Simulation summary

- Ca2ScMoO6 (C2/m): r2SCAN+U shortest Mo–O bond length 1.91 Å, shortest Sc–O bond length 2.07 Å, shortest Ca–O bond length 2.36 Å
- Y3Se4 (C2/m, #12): r2SCAN+rVV10 shortest Y–Se bond length 2.81 Å
- Pd4Zn2InSn (P4/mmm): DFT-r2SCAN shortest Pd–Sn bond length 2.73 Å, shortest Pd–Zn bond length 2.73 Å, shortest Pd–In bond length 2.75 Å
- C13H18N8 (P-1, #2): r2SCAN+rVV10 shortest H–N bond length 1.00 Å, shortest C–H bond length 1.08 Å, shortest C–N bond length 1.29 Å
- Y3Pd2Ge3 (Cmcm, #63): DFT-r2SCAN shortest Pd–Ge bond length 2.52 Å, shortest Y–Ge bond length 3.03 Å
- NaScZrO4 (Pmc21): DFT-r2SCAN shortest Zr–O bond length 2.07 Å, shortest Sc–O bond length 2.09 Å, shortest Na–O bond length 2.48 Å
- LiBaNpN3 (Cmcm): DFT-r2SCAN shortest Li–N bond length 1.96 Å, shortest Np–N bond length 2.19 Å, shortest Ba–N bond length 2.82 Å
- Sr2TiRh4As3 (P-4m2, #115): DFT-r2SCAN shortest Rh–As bond length 2.51 Å, shortest Ti–Rh bond length 2.53 Å, shortest Sr–As bond length 3.18 Å